Calculated properties

compound & symmetry & functional & remark & formation enthalpy [eV per atom] \\
\hline
CsBaTeF & P4/nmm & DFT (r2SCAN) & - & -2.38 \\
BiN9 & R-3 & vdW-DF3-opt1 & doubtful: it includes the strain energy of another functional's geometry & 0.46 \\